Simulation summary

* tetragonal Al3 Cr1 (I4/mmm): r²SCAN bulk modulus B0 102 GPa
* tetragonal Au5 Sc3 (P4/mmm): r²SCAN density 12.50 g/cc, E_hull (compound itself excluded from the hull) 9 meV atom⁻¹, cohesive energy 4.51 eV atom⁻¹, electronic DOS g(EF) 0.45 per eV per atom